Calculated properties

Formula; Symmetry; System; Theory; Remark; Work function φ [eV]; expt.
MoReSe₄; -; 2D slab; DFT (PBE); -; 4.4; -
Ru; -; (101̄0)-oriented film, about 12 Å thick, with cobalt in place of the outermost ruthenium; DFT (PBE); -; 4.9; -
(110) B2 VMn surface; -; d_slab = 15.9 Å; DFT (PBEsol); doubtful; 4.8; -
AuGa; -; (001)-oriented film, slab thickness of about 13 Å; DFT (PBEsol); -; 4.4; -
(101̄0) hcp Pd surface; No. 194; d_slab = 9.6 Å; BLYP; -; 4.9; Pd (Fm-3m): work function 5.12 eV (given as minus the chemical potential of the bulk metal)
Fe₃Ni₂; -; (110)-oriented film, ~8 Å thick ({321} of the parent cubic lattice), outermost Fe replaced by Mn; DFT (PBE); -; 4.2; -
HfVO₄; -; (110)-oriented film, t_film ≈ 7 Å, surface ∥ parent {100}_tet, S replacing the outermost O; DFT (PBE); -; 6.0; -
RbSn₃; -; (0001)-oriented film, about 8 Å thick, with lithium in place of the outermost rubidium; DFT (PBE); -; 3.3; -